Simulation summary

compound; symmetry; theory; remark; formation energy from the elements [eV/atom]
GaCr2Ta; P4/mmm; PET-OMat-S (machine-learned potential); -; 0.0
CuFeHf2; P4/mmm; AM05; -; -0.2
AlNiRu2; Fm-3m; optPBE-vdW; -; -0.2
AlBa2SiP; P2_1/m; r2SCAN; -; -0.8
In8AuAg3; I4_122; BEEF-vdW; doubtful: it includes the strain energy of another functional's geometry; 0.0
PbAg2SiO4; I-4; HSE06; doubtful: it includes the strain energy of another functional's geometry; -1.3
NbHfS4; P-3m1; r²SCAN+rVV10; -; -1.5
RhCoNb6; Pm-3; PET-OMat-S (machine-learned potential); -; -0.2